DFT results

According to PET-OMAD-S (machine-learned potential), CsZnAs in P4/nmm has an elastic constant C44 of 23.22 GPa, a Poisson's ratio (Hill average) of 0.192, a longitudinal speed of sound in a polycrystal of 3.079 km/s, a transverse speed of sound in a polycrystal of 1.901 km/s and an elastic Debye temperature of 207.2 K.
At the HSE level, MgGa2Se4 in P-42m (remark: without LO-TO splitting) shows a top optical phonon of 295 cm⁻¹.
According to vdW-DF3-opt2, CdGaAlSeS2Te in P1 has a hole mass (harmonic mean over directions) of 0.349 m_e.
According to HSE12, V2Ru3Zn in P4/mmm (-1.6% strain applied along the [001] axis) has an energy relative to the unstrained cell of 3.302 meV/atom and a uniaxial stress, positive in tension of -4.976 GPa.
According to r²SCAN, W2IrNi in Pmmm has an electron-phonon coupling constant λ of 0.407 and an electrons' mean free path at 300 K of 7.689 nm.
According to EAM (force field), Pt7Au in Fm-3m has a volume of 15.3 Å³ per atom.
According to rev-vdW-DF2, Ca3Zn2Ga in P4/mmm has a volume of 24.0 Å³ per atom.
At the r2SCANh+SOC level, In4PAsSb2 in R3m (at p = 2 GPa) shows a volume of 29.7 Å³ per atom.
According to r²SCAN, In4P2AsSb in P3m1 has a lattice constant a of 4.313 Å, a lattice constant c of 14.24 Å, a density of 5.199 g/cm³ and a mean distance to the nearest neighbour of 2.610 Å.
According to GFN1-xTB (tight binding), InB3N4 in P-4m2 has a shear modulus (Hill average) of 156.1 GPa, a Young's modulus (Hill average) of 386.6 GPa, an elastic constant C11 of 652.4 GPa, an elastic constant C12 of 82.71 GPa and an elastic constant C13 of 120.8 GPa.
At the LDA level, NaAg3ZrSe4 in P-43m (+1% isotropic strain within the (111) plane) shows a computed smallest direct gap of 1.369 eV.
According to r²SCAN, Ba2Sr2Zn in P4/mmm has a resistivity times mean free path, ρλ (along c) of 26.24 10⁻¹⁶ Ω m².
According to r²SCAN, MgPdTe in F-43m has a volume of 21.4 Å³ per atom.
According to GGA-PBEsol, Lu2CuAl3 in P3m1 has a bulk modulus of 81 GPa.
At the v2-sregTM level, ordered In2.5Ga0.5S4 in I-4 (-1% strain applied along the [110] axis) shows a density of states within about 0.4 eV of the Fermi level of 0.259 states/eV per atom.
At the r²SCAN level, SrCaPbSnO6 in Pc shows a hole mass (harmonic mean over directions) of 2.982 m_e, a highest zone-centre vibration of the computed cell of 666.9 cm⁻¹ and an energy of mixing from Sr2PbSnO6 and Ca2PbSnO6 in the P21/c structure of 7.409 meV/atom.
At the TM level, YIn2GaN4 in P-42m shows a hole mass (harmonic mean over directions) of 1.199 m_e.
According to r2SCAN+rVV10, SrCr2C2 in I4/mmm (-0.5% isotropic strain within the (001) plane) has a volume of 14.2 Å³ per atom.
According to r2SCAN+rVV10, TaAu5 in C2/m has a density of states within about 0.2 eV of the Fermi level of 0.364 states/eV per atom.
According to r²SCAN, In7As4Sb3 in R3m has an energy of formation of -0.30 eV per atom.
At the HSE level, Ti4TaC4 in I4/m shows a lowest optical phonon at the zone centre (negative if imaginary) of 146.0 cm⁻¹.
At the GGA-PBEsol level, CoMn3Ni4 in P4/mmm (+1.6% strain applied along the [110] axis) (remark: not the ground state; without LO-TO splitting) shows a top optical phonon of 286 cm⁻¹.
According to LDA, Ta3Mn2Fe in P4/mmm (remark: doubtful: it includes the strain energy of another functional's geometry) has an energy of formation of -0.25 eV per atom.
According to r2SCAN+rVV10, Sn3MgO4 in Amm2 has a longest distance from Sn to its first shell of neighbours of 2.211 Å.
At the SOGGA11 level, LaYS2 in P4/mmm shows a volume of 22.5 Å³ per atom.
According to r2SCAN+SOC, Cd4PbS5 in I4/mmm has an energy of formation of -0.67 eV per atom.
At the vdW-DF-C09 level, Ni2Co3Pd in P-6m2 ((11-20) in-plane biaxial strain of -1.5%, no out-of-plane cell relaxation) shows a net moment of 1.13 μB per atom.
At the MS-PBEl level, SrHg2Mg2 in I4/mmm shows an energy of formation of -0.47 eV per atom.
According to HSE, TaNi4Cu in F-43m has a computed band gap of 0.00 eV.
At the GFN1-xTB (tight binding) level, InGa4N4Sb in R3m shows a volume of 15.0 Å³ per atom.
According to SevenNet-0 (machine-learned potential), VTaC in P21/m has a shear modulus (Hill average) of 70.65 GPa, a Young's modulus (Hill average) of 187.4 GPa, a Poisson's ratio (Hill average) of 0.327, a longitudinal speed of sound in a polycrystal of 5.103 km/s, a transverse speed of sound in a polycrystal of 2.590 km/s and an elastic Debye temperature of 369.3 K.
At the r²SCAN level, Cu4Sb in I4/m shows a bulk modulus of 122 GPa.